DFT results

Formula & Space group & Theory & Remark & Ratio of bulk to shear moduli (K/G) & Longitudinal speed of sound [km/s] & Transverse acoustic velocity [km/s] & Average acoustic velocity [km/s] & T$_{D}$ [K] & κ$_{L}$,min [W/(m·K)] \\
\hline
Mg5Hf & P4/mmm & r2SCAN & metallic, and in good metals electrons carry most of the heat & 1.50 & 4.98 & 2.96 & 3.28 & 348 & 0.77 \\